First-principles data

compound, space group, theory, formation energy [eV per atom]
hexagonal lithium tantalum vanadium selenide Li2TaVSe4, P-6m2, DFT-r2SCAN, -1.13
Fr2CuF8, I4/mmm, DFT-r2SCAN, -1.80
orthorhombic Cu2AsTeSe2, Cmc2_1, DFT-r2SCAN, -0.09
tetragonal GaGe2Bi, I-42d, r2SCAN+rVV10, 0.11